{"compound": "Pt1 Se1 Te1", "space_group": "P3m1", "method": "r2SCAN+rVV10", "lattice constant a [Å]": 3.901, "lattice constant c [Å]": 20.72}
{"compound": "LaCuHf2N4", "space_group": "Cmcm", "method": "HSE06 hybrid DFT", "lattice constant a [Å]": 3.302, "lattice constant b [Å]": 10.93, "lattice constant c [Å]": 11.21, "density [g/cm³]": 10.10, "mean distance to the nearest neighbour [Å]": 2.108, "mean distance from La to its 2 nearest neighbours [Å]": 2.399}
{"compound": "Na2 O4 U1", "space_group": "Pbam", "system": "nitrogen replacing oxygen (N_O) (5-fold site), 3.12% N-doped", "method": "DFT (PBEsol)", "lattice constant a [Å]": 5.695, "lattice constant b [Å]": 9.743, "lattice constant c [Å]": 3.496, "mean distance from the doped site to its nearest neighbour [Å]": 1.867, "change in volume per atom [%]": 0.072}
{"compound": "InGa5Al2As8", "space_group": "R3m", "system": "Si substituting for Al (site 1 of 2), 1 in 6", "method": "r2SCAN meta-GGA", "lattice constant a [Å]": 4.055, "lattice constant c [Å]": 79.12, "mean distance from the doped site to its 4 nearest neighbours [Å]": 2.413, "change in volume per atom [%]": 0.119}
{"compound": "Ge8 Si1 Sn3", "space_group": "Pmm2", "system": "indium replacing tin (In_Sn) (next to 2 Si and 2 Sn), 1 out of 12", "method": "r2SCAN meta-GGA", "lattice constant a [Å]": 4.095, "lattice constant b [Å]": 4.173, "lattice constant c [Å]": 17.87, "mean distance from the doped site to its 4 nearest neighbours [Å]": 2.666, "change in volume per atom [%]": -0.142}
{"compound": "Bi1 S4 Tl2 Y1", "space_group": "P2/m", "system": "zirconium replacing bismuth (Zr_Bi), 1 out of 4", "method": "r2SCAN meta-GGA", "lattice constant a [Å]": 6.943, "lattice constant b [Å]": 4.007, "lattice constant c [Å]": 7.944, "mean distance from the doped site to its 6 nearest neighbours [Å]": 2.606, "change in volume per atom [%]": -1.293}
{"compound": "B4 Mn2 Ta1", "space_group": "Immm", "system": "phosphorus replacing boron (P_B) (3-fold site), 1 out of 20", "method": "DFT (PBEsol)", "lattice constant a [Å]": 3.048, "lattice constant b [Å]": 3.138, "lattice constant c [Å]": 12.84, "mean distance from the doped site to its 3 nearest neighbours [Å]": 1.978, "change in volume per atom [%]": 2.196}
{"compound": "Sc3C2", "space_group": "R-3c", "method": "r2SCAN meta-GGA", "lattice constant a [Å]": 5.727, "lattice constant c [Å]": 16.10}